DFT results

Task: estimate the HSE06 hybrid DFT result for a (110)-oriented surface of MgHf<sub>3</sub>N (Cmcm, No. 63) (6.3 Å thick film).
Answer: computed E<sub>gap</sub> 0.00 eV